With PBEsol ΔSCF on r²SCAN+rVV10 geometries, we obtain for an Al atom (bonded to 2 C and Cl, and to F of the surface) of intact adsorbed AlMe2Cl on amorphous Al2O3 with a surface fluorine density of 7.2 nm⁻² (coverage 0.90 per nm²) (remark: not checked against measurements; one small patch, and a learned potential made the glass; the surface is metastable, as it has a lower form; a bond of the surface opens) an Al 2p3/2 BE shift from the vapor-phase Me2AlCl value for Al with bonds to 2 C and Cl of -0.44 eV.

Calculations on a surface Al atom (bonded to 6 Ru and 4 Al, and to Zr of the adsorbate; level with the adsorbate-free surface's top heavy atom) beside intact adsorbed Zr(NMe2)4 on clean RuAl(110) surface (coverage 1.00 per nm²) with RPBE ΔSCF on r²SCAN+rVV10 geometries (remark: its lab check passed, but had no case like this) yield an Al 2p3/2 BE shift from the substrate signal of 0.21 eV.